InS, 2D sheet, both in-plane lattice constants changed by -1%
functional: rSCAN
hole effective mass (harmonic mean over directions): 0.569 mₑ

La₅AlO₉ (P3m1)
functional: DFT-PBE
remark: doubtful
hole effective mass (harmonic mean over directions): 8.179 mₑ

PbGeO2 (Cm), on the lattice of SnGeO2
functional: HSE06@PBE
calculated VBM–CBM gap: 2.41 eV

cubic antiperovskite Mn₃ZnC
functional: SevenNet-0 (machine-learned potential)
cell volume per atom: 11.6 Å3/atom

Sc₂InAlN₄ (Pmmm)
functional: PET-MAD-S 1.6 (machine-learned potential)
cell volume per atom: 10.9 Å3/atom

CaCu₅ (F4̄3m)
functional: DFT-PBE
E_f: -0.06 eV/atom

CuSn₃O₄ (P4mm), at p = 1.5 GPa
functional: r²SCAN+rVV10
a: 3.790 Å
c-axis lattice parameter: 8.699 Å
ρ: 6.427 g/cm^3
mean NN distance: 2.108 Å
shortest O nearest-neighbour distance: 1.931 Å
distance from oxygen to the furthest atom in its first coordination sphere: 2.227 Å

ordered SnS₁.₅Se₀.₅ (Cm), Cm-type ordering
functional: PET-OMAD-S+D3(BJ) (machine-learned potential)
ΔE relative to the P2/m configuration: -0.435 meV atom⁻¹

TiSiC₂ (P3m1), +0.5% axial strain in the [0001] direction
functional: PET-MAD-S 1.6 (machine-learned potential)
cell volume per atom: 11.7 Å3/atom

CsBrF (I4/mmm), (001) in-plane biaxial strain of +0.75%
functional: DFT-PBEsol
electron band mass: 1.32 mₑ

β-GaS (P6₃/mmc), ε = +1.5% along [11̄00], all other strain components zero
functional: GLLB-SC
calculated VBM–CBM gap: 2.52 eV
experiment: unstrained GaS (P63/mmc): band gap 2.5 eV

WO₂ (P4₂/mnm), keeping the HfO₂ lattice
functional: revPBE
density of states N(E) averaged over approximately EF ± 0.2 eV: 0.892 states/eV per atom